crystal & symmetry & functional & average volume per atom [Å^3/atom] \\
\hline
CrCu$_{3}$O$_{6}$ & R$\bar{3}$ & r²SCAN & 9.6 \\